{"formula": "GaB2P2Sb", "sg": "P3m1, #156", "case": "As_P defect (next to 3 B and 1 Ga), 1 out of 8", "xc": "M08-HX", "computed widest DOS gap near the Fermi level EF [eV]": 2.760, "computed ε(lowest unoccupied) − ε(highest occupied) [eV]": 2.760}